| compound | symmetry | method | shear modulus (Hill average) [GPa] | Young's modulus (Hill average) [GPa] | elastic constant C11 [GPa] | elastic constant C12 [GPa] | elastic constant C13 [GPa] | elastic constant C33 [GPa] |
|---|---|---|---|---|---|---|---|---|
| SrCaAu₂In₂ | P-3m1, trigonal | PET-OMat-S (machine-learned potential) | 19.84 | 51.65 | 96.71 | 52.48 | 25.84 | 41.23 |
| LaPtAuGa₂ | P4/nmm, tetragonal | PET-MAD-S 1.6 (machine-learned potential) | 22.70 | 63.26 | 138.6 | 60.45 | 89.49 | 141.5 |